CCSD(T)//ωB97X-D3(BJ) run on dissociative ionization of gaseous CF3OO into CF3O + O⁺ + 2 e⁻ by electron impact, parent molecule: trifluoromethylperoxyl radical (remark: not checked against measurements) finished: reaction threshold energy from thermochemistry at 0 K = 16.04 eV
transition-state theory on HSE06-D3(BJ)//r2SCAN+rVV10 with a CCSD(T) cluster correction run on otherwise H-passivated Si(001)-2×1 surface, reaction Si3H8(g) → SiH(SiH3)2* + H* (dissociative adsorption) at the two atoms of one dimer (bare Si and bare Si), 2.36 nm² cell (remark: r2SCAN+rVV10 missed its lab check on barriers) finished: log10 k (s⁻¹) for barrier crossing from the adsorbed state, 800 °C = 11.5, log10 k (s⁻¹) for barrier crossing from the adsorbed state, 1000 °C = 11.8
r2SCAN on r2SCAN+rVV10 geometries run on clean W(110), O atom (bonded to H and C, and to W of the surface) of intact adsorbed MeOH, coverage 0.88 per nm² finished: O Bader charge (ground state) = -1.26 e, Bader charge of O with the core hole (hole charge included) = -1.16 e, increase in the adsorbate's Bader electron population with the core hole (an overestimate of the charge transfer) = 0.48
rev-vdW-DF2 run on *CH3O → *HCHO + *H over Ru(10-11) (remark: not checked against measurements) finished: reaction energy relative to isolated adsorbed species, without coadsorbate interactions = -0.35 eV